With B2GP-PLYP-D3(BJ)//ωB97X-D3(BJ), we obtain for the gas-phase dissociative electron attachment e⁻ + GaCl2(OiPr) → GaCl2⁻ + OiPr (remark: not checked against measurements) a thermochemical threshold energy at 0 K of 0.81 eV.
With PBE0-D3(BJ)//ωB97X-D3(BJ), we obtain for the gas-phase dissociative ionization e⁻ + GeMe(NH2)2 → GeMe(NH2) + NH2⁺ + 2 e⁻ (remark: not checked against measurements) a thermochemical threshold energy at 0 K of 13.02 eV.
With r2SCAN-D4//ωB97X-D3(BJ), we obtain for the electron-impact fragmentation of CHF2CF2CH2F gas into the anion CHF2CF2⁻ and the cation CH2F⁺ (parent molecule: 1,1,2,2,3-pentafluoropropane) (remark: not checked against measurements) a thermochemical threshold energy at 0 K of 11.55 eV.
Calculations on electron-impact dissociative attachment of TiH2Cl gas forming TiHCl and H⁻ with r2SCAN-D4//ωB97X-D3(BJ) (remark: not checked against measurements) yield a thermochemical threshold energy at 0 K of 1.86 eV.
With r2SCAN-D4//ωB97X-D3(BJ), we obtain for the gas-phase dissociative ionization e⁻ + TiF2 → TiF + F⁺ + 2 e⁻ (remark: not checked against measurements) a thermochemical threshold energy at 0 K of 23.97 eV.
Calculations on the gas-phase dissociative ionization e⁻ + Ni(allyl)2 → Ni(allyl) + allyl⁺ + 2 e⁻ with ωB97M-V//ωB97X-D3(BJ) (remark: not checked against measurements) yield a thermochemical threshold energy at 0 K of 11.27 eV.
With r2SCAN-D4//ωB97X-D3(BJ), we obtain for the electron-impact fragmentation of TaCl2I gas into the cation TaCl2⁺ and the atomic anion I⁻ (remark: not checked against measurements; a ground state's spin is unsure) a thermochemical threshold energy at 0 K of 8.07 eV.
Calculations on the gas-phase dissociative electron attachment e⁻ + SiH2(PMe3) → SiH(PMe3)⁻ + H with ωB97M-V//ωB97X-D3(BJ) (remark: not checked against measurements) yield a thermochemical threshold energy at 0 K of 2.84 eV.
With ωB97M-V//ωB97X-D3(BJ), we obtain for the gas-phase dissociative electron attachment e⁻ + BiBr → Bi⁻ + Br (remark: not checked against measurements) a thermochemical threshold energy at 0 K of 1.46 eV.
With PBE0-D3(BJ)//ωB97X-D3(BJ), we obtain for the gas-phase ion-pair formation e⁻ + Mo(NtBu)2(NMe2) → Mo(NtBu)2⁺ + NMe2⁻ + e⁻ (remark: not checked against measurements) a thermochemical threshold energy at 0 K of 9.29 eV.
With PBE0-D3(BJ)//ωB97X-D3(BJ), we obtain for the gas-phase dissociative ionization e⁻ + SiCl2(OEt) → SiCl2⁺ + OEt + 2 e⁻ (remark: not checked against measurements; a structure keeps a stray imaginary mode) a thermochemical threshold energy at 0 K of 12.45 eV.
With B2GP-PLYP-D3(BJ)//ωB97X-D3(BJ), we obtain for the gas-phase dissociative electron attachment e⁻ + BCl3(thf) → BCl2(thf)⁻ (rearranged) + Cl (thf: tetrahydrofuran) (remark: not checked against measurements) a thermochemical threshold energy at 0 K of 3.57 eV.
With PBE0-D3(BJ)//ωB97X-D3(BJ), we obtain for electron-impact ion-pair formation from gas-phase GaCl2(NC4H8) yielding GaCl2⁻ and rearranged NC4H8⁺ (ligand: pyrrolidino) (remark: not checked against measurements) a thermochemical threshold energy at 0 K of 5.25 eV.
With B2GP-PLYP-D3(BJ)//ωB97X-D3(BJ), we obtain for the gas-phase dissociative electron attachment e⁻ + Ti(NH2)(NMe2)2 → Ti(NH2)(NMe2) + NMe2⁻ (remark: not checked against measurements; a structure keeps a stray imaginary mode) a thermochemical threshold energy at 0 K of 3.19 eV.
With ωB97M-V//ωB97X-D3(BJ), we obtain for the gas-phase dissociative electron attachment e⁻ + 1-C6H12 → CH3CH2CH2CHCHCH2 + H⁻ (parent molecule: 1-hexene) (remark: not checked against measurements) a thermochemical threshold energy at 0 K of 2.80 eV.
Calculations on the ionizing collision of an electron with a free ScCl3(OH2) molecule producing ScCl2(OH2) + Cl⁺ + 2e with B2GP-PLYP-D3(BJ)//ωB97X-D3(BJ) (remark: not checked against measurements) yield a thermochemical threshold energy at 0 K of 18.17 eV.
With PBE0-D3(BJ)//ωB97X-D3(BJ), we obtain for the gas-phase dissociative ionization e⁻ + ZnMe(SMe) → ZnMe⁺ + SMe + 2 e⁻ (remark: not checked against measurements) a thermochemical threshold energy at 0 K of 10.61 eV.
Calculations on the gas-phase dissociative ionization e⁻ + SnHI → SnH⁺ + I + 2 e⁻ with CCSD(T)//ωB97X-D3(BJ) (remark: not checked against measurements) yield a thermochemical threshold energy at 0 K of 9.93 eV.
With ωB97M-V//ωB97X-D3(BJ), we obtain for the gas-phase electron-impact dissociative ionization Zr(SH)3 + e⁻ → SH⁺ + Zr(SH)2 + 2e⁻ (remark: not checked against measurements; a ground state's spin is unsure) a thermochemical threshold energy at 0 K of 14.39 eV.
With ωB97M-V//ωB97X-D3(BJ), we obtain for the ionizing collision of an electron with a free GaH(OH2) molecule producing Ga(OH2) + H⁺ + 2e (remark: not checked against measurements) a thermochemical threshold energy at 0 K of 16.33 eV.
With PBE0-D3(BJ)//ωB97X-D3(BJ), we obtain for electron-impact dissociative attachment of GaOF gas forming GaF and O⁻ (remark: not checked against measurements) a thermochemical threshold energy at 0 K of 1.33 eV.
Calculations on the capture of a free electron by vapor-phase Ni(CO)2 with dissociation to Ni(CO)⁻ + CO with r2SCAN-D4//ωB97X-D3(BJ) (remark: not checked against measurements) yield a thermochemical threshold energy at 0 K of 1.43 eV.
With CCSD(T)//ωB97X-D3(BJ), we obtain for the gas-phase dissociative electron attachment e⁻ + PhCHO → Ph + HCO⁻ (parent molecule: benzaldehyde) (remark: not checked against measurements) a thermochemical threshold energy at 0 K of 3.91 eV.
Calculations on the gas-phase ion-pair formation e⁻ + SiMe3(OEt) → SiMe2(OEt)⁺ + CH3⁻ + e⁻ with ωB97M-V//ωB97X-D3(BJ) (remark: not checked against measurements) yield a thermochemical threshold energy at 0 K of 9.76 eV.
With PBE0-D3(BJ)//ωB97X-D3(BJ), we obtain for the gas-phase dissociative electron attachment e⁻ + ZrF2Cl → ZrF2 + Cl⁻ (remark: not checked against measurements; a ground state's spin is unsure) a thermochemical threshold energy at 0 K of 1.80 eV.
Calculations on the gas-phase dissociative electron attachment e⁻ + SnCp → Sn + Cp⁻ with B2GP-PLYP-D3(BJ)//ωB97X-D3(BJ) (remark: not checked against measurements; an atom's spin-orbit lowering may be too small) yield a thermochemical threshold energy at 0 K of 0.69 eV.
Calculations on the gas-phase dissociative electron attachment e⁻ + GeMe3Cl → GeMe3 + Cl⁻ with B2GP-PLYP-D3(BJ)//ωB97X-D3(BJ) (remark: not checked against measurements) yield a thermochemical threshold energy at 0 K of 0.97 eV.
With PBE0-D3(BJ)//ωB97X-D3(BJ), we obtain for the gas-phase ion-pair formation e⁻ + Mg(OH)(OEt) → Mg(OEt)⁺ + OH⁻ + e⁻ (remark: not checked against measurements) a thermochemical threshold energy at 0 K of 10.16 eV.
Calculations on the Zr⁻ + F channel of DEA to gaseous ZrF with B2GP-PLYP-D3(BJ)//ωB97X-D3(BJ) (remark: not checked against measurements; a ground state's spin is unsure; spin-contaminated; an atom's spin-orbit lowering may be too small) yield a thermochemical threshold energy at 0 K of 6.11 eV.
Calculations on the electron-impact fragmentation of ZrOI gas into the cation ZrI⁺ and the atomic anion O⁻ with B2GP-PLYP-D3(BJ)//ωB97X-D3(BJ) (remark: not checked against measurements) yield a thermochemical threshold energy at 0 K of 13.00 eV.
With r2SCAN-D4//ωB97X-D3(BJ), we obtain for the gas-phase dissociative electron attachment e⁻ + GeCl3(OSiMe3) → GeCl3 + OSiMe3⁻ (remark: not checked against measurements) a thermochemical threshold energy at 0 K of 1.37 eV.
With ωB97M-V//ωB97X-D3(BJ), we obtain for the gas-phase dissociative electron attachment e⁻ + Si(vinyl)F3 → Si(vinyl)F2⁻ + F (remark: not checked against measurements) a thermochemical threshold energy at 0 K of 5.15 eV.